Calculated properties

Calculations on monoclinic VW<sub>3</sub>P<sub>8</sub> (space group Cm) with r2SCAN yield a V/N of 14.5 A^3/atom.

With r2SCAN, we obtain for SrPd2Ga4 (space group Pnma) a PDOS(E<sub>F</sub>) of strontium 4d orbitals per eV per atom of Sr of 0.33, a PDOS(E<sub>F</sub>) of palladium 4d orbitals per eV per atom of Pd of 0.16, a PDOS(E<sub>F</sub>) of gallium 4s orbitals per eV per atom of Ga of 0.044 and a PDOS(E<sub>F</sub>) of gallium 4p orbitals per eV per atom of Ga of 0.29.

With r2SCAN, we obtain for Ta2Co5ZnB2 (space group P4/mbm) a Ta 5d orbital occupancy per atom of 4.0, a band center ε_5d − E<sub>F</sub> of occupied Ta states of -3.26 eV, a Co 3d orbital occupancy per atom of 7.9, a band center ε_3d − E<sub>F</sub> of occupied Co states of -2.41 eV, a Zn 3d orbital occupancy per atom of 9.9 and a band center ε_3d − E<sub>F</sub> of occupied Zn states of -7.27 eV.

Calculations on tetragonal CeCoSb<sub>2</sub> (space group P4/nmm) with r2SCAN yield a magnetisation μ<sub>0M</sub> of 0.050 T and a spin polarisation at the Fermi level of -65 %.